DFT results

pristine Mo(110), band of the torsion of CH3 bonded to three Mo (one mode per cell) at the reacting site after the step OMe* → O* + CH3* (earlier: OMe is adsorbed alone), slab model with a cell area of 1.1 nm²; r2SCAN+rVV10 (remark: such values missed their lab check in r2SCAN+rVV10; the product may have lower forms); harmonic normal-mode frequency 430 cm-1; ν̃_harm with H replaced by ²H 305 cm-1
hydroxylated (101) face of α-cristobalite SiO$_2$ with 4.9 OH nm⁻² present as single silanols, band of the bend of OH bonded to Si (mixed with the Si-O stretch of OH bonded to Si; motion of the slab's own bonds; the lower in wavenumber of 2 such; one mode per cell) at the reacting site before the step O-SiMe3* + WF6 → O-WF5* + SiMe3F (earlier: SiMe3(NMe2) binds at O-H and loses NMe2 as HNMe2), slab model with a cell area of 1.6 nm²; r2SCAN+rVV10 (remark: such values missed their lab check in r2SCAN+rVV10); harmonic normal-mode frequency 885 cm-1
amorphous HfO2 with 6.7 OH per nm², band of the O-H stretch of hydrogen-bonded OH bonded to two Hf (the higher in wavenumber of 2 such; one mode per cell) at the reacting site after the step O-H* + MoO2Cl2 → O-MoO2Cl* + HCl, 1.2 nm² cell; rev-vdW-DF2 (remark: such values missed their lab check in r2SCAN+rVV10; one small patch, and a learned potential made the glass; the product may have lower forms); harmonic normal-mode frequency 3450 cm-1
hydroxylated α-Al2O3(0001), with 15.3 bridging OH per nm², band of the bend of OH bonded to two Al (mixed with the rock of CH3 bonded to Al; the 4th highest in wavenumber of 4 such; one mode per cell) at the reacting site after the step O-SiMe3* + AlMe3 → O-AlMe2* + SiMe4 (earlier: SiMe3(NMe2) binds at O-H and loses NMe2 as HNMe2), 1.4 nm² cell; r2SCAN+rVV10 (remark: such values missed their lab check in r2SCAN+rVV10; the product may have lower forms; less sure, as it couples to atoms that were held); harmonic normal-mode frequency 650 cm-1
wurtzite aluminum nitride, complex formed by a N interstitial and substitutional Sc on the Al site (N$_\text{i}$–Sc$_\text{Al}$), charge +1, Cs symmetry, local vibrational mode: the only one, mainly a stretch of N-N; HSE06 at r2SCAN's lattice; mode frequency (harmonic) 1664 cm-1
clean Si(001)-2×1, band of the Si-O stretch of OH bonded to Si (mixed with the motion of the slab's own bonds; bend of OH bonded to Si; one mode per cell) at the reacting site after the step H2O(g) → OH* + H* (at the two atoms of one dimer (bare Si and bare Si)), 2.4 nm² cell; rev-vdW-DF2 (remark: the product may have lower forms); harmonic normal-mode frequency 856 cm-1
Si$_2$N$_2$O (disilicon dinitride oxide) (space group Cmc2$_1$), complex formed by substitutional P on the Si site and substitutional B on the Si site (PSi–BSi), charge 0, C1 symmetry, local vibrational mode: the 2nd highest of 2, mostly of atoms other than the defect's P and B, in a phonon gap; HSE06 at r2SCAN's lattice (remark: its lab check passed, but had no case like this); mode frequency (harmonic) 876 cm-1
4H-SiC (space group P63mc), As on Si's site next to interstitial C, 4H polytype, charge 0, Cs symmetry, local vibrational mode: the highest of 2, mainly a stretch of C-C; r2SCAN; mode frequency (harmonic) 1438 cm-1; harmonic LVM frequency (defect carbon as ¹³C instead of ¹²C) 1407 cm-1; harmonic vibrational frequency with carbon-13 substituted for carbon-12 at a neighboring site 1.40 Å from the defect's carbon atom 1415 cm-1
bare Ir(111), band of the rock of CH3 bonded to Ir (mixed with the rock of CH3 bonded to Ga; 2 modes per cell) at the reacting site after the step GaMe3 → GaMe2* + Me*, 1.0 nm² cell; r2SCAN+rVV10 (remark: such values missed their lab check in r2SCAN+rVV10; the product may have lower forms); intensity-weighted ⟨ν̃_harm⟩ 760 cm-1; ν̃_harm with H replaced by ²H 561 cm-1
bare Rh(111), band of the C-O stretch of CO bonded to three Rh (one mode per cell) at the reacting site after the step CoCp(CO)2 → Co(C5H5)(CO)* + CO*, 1.0 nm² cell; rev-vdW-DF2 (remark: such values missed their lab check in r2SCAN+rVV10; the product may have lower forms); harmonic normal-mode frequency 1704 cm-1
Si$_{0.5}$Ge$_{0.5}$(100) with every dimer's Si capped by OH and its Ge by H, the OH groups on alternate sides of the row, band of the Ge-H stretch of GeH bonded to three Si (one mode per cell) at the reacting site before the step O-H* + SiMe3(NMe2) → O-SiMe3* + HNMe2, slab model with a cell area of 1.2 nm²; rev-vdW-DF2 (remark: one random arrangement of the alloy); harmonic normal-mode frequency 1956 cm-1
zinc blende ZnS (space group F-43m), S on the Zn site (SZn), charge +2, Cs symmetry, local vibrational mode: the 3rd highest of 3 found about its light atoms, mostly of atoms other than the defect's S, in a phonon gap; RPBE at r2SCAN's lattice (remark: its lab check passed, but had no case like this; the structure may be metastable in r2SCAN; the ground state's spin is unsure; the defect has a further local mode, which wasn't calculated); harmonic frequency calculated in the 64-atom host supercell with one k-point 238 cm-1
NH$_2$/NH-terminated β-Si$_3$N$_4$(0001) (6.0 NH$_2$ nm⁻², 6.0 NH nm⁻²), band of the skeletal bend at C bonded to O and Ru (mixed with the antisymmetric Ru-C stretch of C bonded to O and Ru; skeletal bend at Ru bonded to six C and N; the lower in wavenumber of 2 such; one mode per cell) at the reacting site after the step Ru(chd)(CO)3 → Ru(chd)(CO)2* + CO (chd = 1,3-cyclohexadiene), slab model with a cell area of 1.5 nm²; r2SCAN+rVV10 (remark: such values missed their lab check in r2SCAN+rVV10; the product may have lower forms); harmonic normal-mode frequency 454 cm-1; ν̃_harm with H replaced by ²H 454 cm-1
fluorinated hexagonal La2O3(0001), with 15.0 F per nm², band of the La-F stretch of F bonded to three La (mixed with the symmetric La-F stretch of F bonded to two La; antisymmetric La-F stretch of F bonded to three La; one mode per cell), slab model with a cell area of 1.2 nm²; rev-vdW-DF2 (remark: such values missed their lab check in r2SCAN+rVV10; one of several forms of this termination; less sure, as it couples to atoms that were held); harmonic normal-mode frequency 349 cm-1
(111)-oriented bixbyite Y$_2$O$_3$ with a hydroxylated surface (bridging OH: 3.1 nm⁻²), band of the rock of CH3 bonded to Si (the highest in wavenumber of 3 such; 3 modes per cell) at the reacting site after the step O-H* + SiMe3(NMe2) → O-SiMe3* + HNMe2, slab model with a cell area of 1.9 nm²; rev-vdW-DF2 (remark: such values missed their lab check in r2SCAN+rVV10; the product may have lower forms); intensity-weighted ⟨ν̃_harm⟩ 827 cm-1
Ru(0001) + 1/4 ML O (hcp hollows, 2×2), band of the antisymmetric Ti-O stretch of O bonded to three Ru and Ti (mixed with the Ru-O stretch of O bonded to three Ru and Ti; symmetric Ti-N stretch of N bonded to two C and Ti; one mode per cell) at the reacting site after the step Ti(NMe2)4 → Ti(NMe2)3* + NMe2*, slab model with a cell area of 1.0 nm²; PBEsol (remark: such values missed their lab check in r2SCAN+rVV10; the product may have lower forms); harmonic normal-mode frequency 567 cm-1
wurtzite gallium nitride, complex formed by substitutional Mg on the Ga site and substitutional B on the Ga site (MgGa–BGa), charge 0, C1 symmetry, local vibrational mode: the 4th highest of 9, mostly of atoms other than the defect's B, in a phonon gap; r2SCAN (remark: its lab check passed, but had no case like this); mode frequency (harmonic) 517 cm-1
HfZrO4 (space group Pc), W on Hf's site next to interstitial H, polar orthorhombic phase, Hf and Zr in alternate (001) planes, charge +1, C1 symmetry, local vibrational mode: the 3rd highest of 3, a bend or wag of H across its bond to O; RPBE at r2SCAN's lattice (remark: may lie within the host's longitudinal optical band); mode frequency (harmonic) 797 cm-1
α-SnO (space group P4/nmm), F on O's site next to interstitial H, charge 0, C2 but nearly C2v symmetry, local vibrational mode: the 2nd highest of 3; r2SCAN; mode frequency (harmonic) 804 cm-1; harmonic LVM frequency ω after D-for-H substitution at the defect 584 cm-1
amorphous InGaZnO$_4$ surface with 6.9 OH groups per nm², band of the skeletal bend at OH bonded to Ga and In (mixed with the skeletal bend at C bonded to three C and N; In-O stretch of OH bonded to Ga and In; one mode per cell) at the reacting site before the step O-H* + O-SiH2(NHtBu)* → (O)2SiH2* + tBuNH2 (earlier: SiH2(NHtBu)2 binds at O-H and loses NHtBu as tBuNH2), slab model with a cell area of 1.2 nm²; r2SCAN+rVV10 (remark: such values missed their lab check in r2SCAN+rVV10; one small patch, and a learned potential made the glass; less sure, as it couples to atoms that were held); harmonic normal-mode frequency 365 cm-1; ν̃_harm with H replaced by ²H 317 cm-1
monoclinic zirconium dioxide (space group P2$_1$/c), complex formed by substitutional Si on the Zr site and substitutional C on the O site (SiZr–CO), charge -2, at a 4-fold site of O, C1 symmetry, local vibrational mode: the 2nd highest of 2; HSE06 at r2SCAN's lattice (remark: its lab check passed, but had no case like this; the structure may be metastable in r2SCAN; may lie within the host's longitudinal optical band); mode frequency (harmonic) 855 cm-1
cubic diamond (carbon), complex formed by a N substitutional and a Ge substitutional (NC–GeC), charge -1, Cs symmetry, local vibrational mode: the only one; RPBE at r2SCAN's lattice; mode frequency (harmonic) 1450 cm-1
(110) face of GaAs whose topmost Ga atoms each carry one OH and whose topmost As atoms each carry one H, band of the rock of CH3 bonded to Si (the 3rd highest in wavenumber of 3 such; one mode per cell) at the reacting site after the step O-H* + SiMe3(NMe2) → O-SiMe3* + HNMe2, slab model with a cell area of 1.4 nm²; PBEsol (remark: the product may have lower forms); harmonic normal-mode frequency 645 cm-1